First-principles data

reaction SiH<sub>2</sub>Cl<sub>2</sub>* → SiHCl<sub>2</sub>* + H* on Ru/Si-terminated CsCl-type RuSi(110) precovered with 14.4 Si per nm², A = 0.97 nm²
functional: rev-vdW-DF2
Si-H separation at the saddle point for the dissociating bond: 1.66 Å
imaginary frequency of the transition state (magnitude, rigid slab): 230 cm⁻¹
net Bader charge of the adsorbate at the transition state: -0.35 e
ΔZPE‡ (forward): -0.09 eV

surface reaction Si<sub>3</sub>H<sub>8</sub>* → SiH<sub>3</sub>SiHSiH<sub>3</sub>* + H* on silicon-terminated CoSi<sub>2</sub>(111) precovered with 3.6 CO/nm², A = 1.12 nm²
functional: rev-vdW-DF2
Si-H separation at the saddle point for the dissociating bond: 1.73 Å
imaginary frequency of the transition state (magnitude, rigid slab): 474 cm⁻¹
net Bader charge of the adsorbate at the transition state: -0.17 e
ΔZPE‡ (forward): -0.07 eV

the reaction SiH3Cl* → SiH2Cl* + H* on Si-terminated NbSi2(10-12) precovered with 6.5 Br per nm², 1.53 nm² cell
functional: rev-vdW-DF2
remark: the surface itself rearranges; the layer rearranges into a higher form than its reference, and a lower one may exist; getting through the layer probably has a higher barrier
Si-H separation at the saddle point for the dissociating bond: 2.00 Å
imaginary frequency of the transition state (magnitude, rigid slab): 138 cm⁻¹
net Bader charge of the adsorbate at the transition state: -0.64 e
ΔZPE‡ (forward): -0.09 eV

SiH<sub>4</sub>* → SiH<sub>3</sub>* + H* on the Si-terminated MnP-type RhSi(011) surface (b < a < c setting) with 12.6 Si nm⁻² preadsorbed, A = 1.58 nm²
functional: rev-vdW-DF2
remark: the search may have missed a lower arrangement of the layer
Si-H separation at the saddle point for the dissociating bond: 1.66 Å
imaginary frequency of the transition state (magnitude, rigid slab): 267 cm⁻¹
net Bader charge of the adsorbate at the transition state: -0.17 e
ΔZPE‡ (forward): -0.06 eV